Simulation summary

Compound; Symmetry; System; Functional; Remark; Result
B; Pnnm; substitutional Pd (PdB); r2SCAN, against HSE06's band edges; -; "defect's donor level, below the conduction-band bottom 0.54 eV; defect's acceptor level, above the valence-band top 1.94 eV; defect's deepest level, from the nearer band edge 0.54 eV"
antifluorite Mg₂C; -; Cu at an interstitial site (Cuᵢ); a hydrogen-like model (on r2SCAN's band mass); a hydrogen-like estimate; "defect's donor level, below the conduction-band bottom 0.02 eV; defect's deepest level, from the nearer band edge 0.02 eV"
LiNbO3-type ZnTiO₃; -; Sb on the Ti site (SbTi); r2SCAN, against HSE06's band edges; -; "defect's donor level, below the conduction-band bottom 0.89 eV; defect's acceptor level, above the valence-band top 3.68 eV; defect's deepest level, from the nearer band edge 0.89 eV"
Sr₇W₄O₁₉; C2/m; Ta on the W site (TaW); r2SCAN, against HSE06's band edges; -; "defect's donor level, below the conduction-band bottom 2.99 eV; defect's acceptor level, above the valence-band top 1.21 eV; defect's deepest level, from the nearer band edge 1.21 eV"